Simulation summary

MACE-MPA-0 (machine-learned potential) run on AgAuBa (C2/m) finished: V/N = 30.0 Å³ per atom
r2SCAN run on MgPb5Se2Te4 (P3m1) finished: V/N = 38.9 Å³ per atom
LDA run on Rb4CdZnSn2 (C2/m) finished: V/N = 36.4 Å³ per atom
r2SCAN+D3(BJ) run on Zr4In2AlGa (Cmmm) finished: V/N = 20.2 Å³ per atom
SevenNet-0 (machine-learned potential) run on MgTlO6I (P312) finished: V/N = 12.6 Å³ per atom
HSE06+D3 run on BiBrPo (P3m1), uniaxial strain ∥ [11-20]: +1% finished: V/N = 36.1 Å³ per atom
PET-MAD-S 1.6 (machine-learned potential) run on Al2B6Cr6Ga (C2/m), +3% biaxial strain parallel to (100) finished: V/N = 9.7 Å³ per atom
LAK run on WAl2 (P6422), at 4 GPa finished: V/N = 15.1 Å³ per atom